With transition-state theory on RPBE//r2SCAN+rVV10, we obtain for the etch step (*O)2SiF2 + H2S(g) → (*O)SiF2(SH) + *OH (H2S breaking the Si-O back bond) on α-quartz SiO2(0001) with 9.7 geminal silanols per nm² (1.44 nm² cell) (remark: r2SCAN+rVV10 missed its lab check on barriers; a higher saddle may lie on the way) a log₁₀[r(1 Torr, 25 °C)/s⁻¹] for reaction from the gas phase (r per free site) of -37.0, a log₁₀[r(1 Torr, 250 °C)/s⁻¹] for reaction from the gas phase (r per free site) of -20.5, a log₁₀[r(1 Torr, 600 °C)/s⁻¹] for reaction from the gas phase (r per free site) of -11.6 and a log10 of the elementary-step rate constant in s⁻¹ from the adsorbed state at T = 25 °C of -28.6.

Calculations on the reaction GeH4(g) → GeH3* + H* (dissociative adsorption) at the two atoms of one dimer (bare Si and bare Si) on bare Si0.5Ge0.5(001)-2×1 surface (in-plane supercell area 2.46 nm²) with transition-state theory on RPBE//r2SCAN+rVV10 (remark: r2SCAN+rVV10 missed its lab check on barriers; one random arrangement of the alloy) yield a log10 of the gas-surface reaction rate in s⁻¹ per free site at a reactant gas pressure of 1 Torr and 400 °C of -0.7, a log10 of the gas-surface reaction rate in s⁻¹ per free site at a reactant gas pressure of 1 Torr and 600 °C of 0.2, a log10 of the gas-surface reaction rate in s⁻¹ per free site at a reactant gas pressure of 1 Torr and 800 °C of 0.8 and a log10 of the gas-surface reaction rate in s⁻¹ per free site at a reactant gas pressure of 1 Torr and 1000 °C of 1.2.

Calculations on the ligand transfer F* + SiCl2(CH3)2 → Cl* + SiFCl(CH3)2, which hands Cl to the added Hf atom (originally bonded to 6 F) on (100) HfF4 with one additional HfF4 unit (1.52 nm² slab cell) with transition-state theory on r2SCAN+rVV10 (remark: this method missed its lab check on barriers) yield a log10 of the rate of passing over the activation barrier in s⁻¹ per available site, gas reactant at 1 Torr, 150 °C of -0.7, a log10 of the rate of passing over the activation barrier in s⁻¹ per available site, gas reactant at 1 Torr, 250 °C of -0.6, a log10 of the rate of passing over the activation barrier in s⁻¹ per available site, gas reactant at 1 Torr, 350 °C of -0.5, a log10 k_ads→TS (s⁻¹) at 150 °C, adsorbed state as reactant of 4.3, a log10 k_ads→TS (s⁻¹) at 250 °C, adsorbed state as reactant of 5.7 and a log10 k_ads→TS (s⁻¹) at 350 °C, adsorbed state as reactant of 6.7.

Calculations on the etch step (*Si)2(*SiCl)GeCl + HCl(g) → (*Si)2GeCl2 + *SiHCl (HCl breaking the Ge-Si dimer bond; Ge in place of the reacting Si atom) on Si(100)-(2×1):Cl with one Cl on each dimer atom (1.18 nm² slab cell) with transition-state theory on r2SCAN+rVV10 (remark: this method missed its lab check on barriers; a lower path may exist) yield a log10 of the rate of passing over the activation barrier in s⁻¹ per available site, gas reactant at 1 Torr, 25 °C of -26.2, a log10 of the rate of passing over the activation barrier in s⁻¹ per available site, gas reactant at 1 Torr, 250 °C of -13.6, a log10 of the rate of passing over the activation barrier in s⁻¹ per available site, gas reactant at 1 Torr, 600 °C of -6.8, a log10 k_ads→TS (s⁻¹) at 25 °C, adsorbed state as reactant of -19.7 and a log10 k_ads→TS (s⁻¹) at 250 °C, adsorbed state as reactant of -6.2.

With transition-state theory on RPBE//r2SCAN+rVV10, we obtain for the reaction SiH2Cl2(g) + H* → SiHCl2* + H2(g) (exchange with a surface group; the two bonds swap partners) at a surface Ge atom on H-covered Ge(111) (1.25 nm² cell) (remark: not checked against measurements) a log10 of the gas-surface reaction rate in s⁻¹ per free site at a reactant gas pressure of 1 Torr and 300 °C of -20.7, a log10 of the gas-surface reaction rate in s⁻¹ per free site at a reactant gas pressure of 1 Torr and 400 °C of -17.3 and a log10 of the gas-surface reaction rate in s⁻¹ per free site at a reactant gas pressure of 1 Torr and 500 °C of -14.7.

With transition-state theory on r2SCAN+rVV10, we obtain for the etch step (*N)2(*NH)Si(SH) + H2O(g) → (*N)2(*NH)Si(OH) + H2S(g) (H2O replacing SH) on β-Si3N4(0001) (NH2: 6.0 nm⁻², NH: 6.0 nm⁻²) (A_cell = 1.50 nm²) (remark: this method missed its lab check on barriers; a higher saddle may lie on the way) a log₁₀[r(1 Torr, 25 °C)/s⁻¹] for reaction from the gas phase (r per free site) of -21.5, a log₁₀[r(1 Torr, 250 °C)/s⁻¹] for reaction from the gas phase (r per free site) of -11.5, a log₁₀[r(1 Torr, 600 °C)/s⁻¹] for reaction from the gas phase (r per free site) of -6.1, a log10 of the elementary-step rate constant in s⁻¹ from the adsorbed state at T = 25 °C of -17.8, a log10 of the elementary-step rate constant in s⁻¹ from the adsorbed state at T = 250 °C of -5.3 and a log10 of the elementary-step rate constant in s⁻¹ from the adsorbed state at T = 600 °C of 1.3.